| crystal | system | functional | result |
|---|---|---|---|
| second transition state for Mo–O bond cleavage in MoO2(OH)-OMoO2OH (MoO3 cluster model) by H3PO4 in aqueous solution | 4 further explicit waters, etchant at 1 mol/L, a path on which the metal first binds the new group; at this point: H transfer | ωB97M-V/SMD//B3LYP-D4 | WBI of the Mo–O bond to the leaving group 0.23; partial charge on the central Mo from IAO population analysis 1.89 e; leaving O atom charge (IAO) -0.83 e |
| second transition state in the aqueous cleavage of the Mo-O bond of MoO2(OH)-OMoO2OH (a cluster model of MoO3) by HO2⁻ (keeping its O-O bond) | 3 further explicit waters, etchant at 1 mol/L, a path on which the metal first binds the new group; at this point: H transfer | ωB97M-V/SMD//B3LYP-D4 | WBI of the Mo–O bond to the leaving group 0.70 |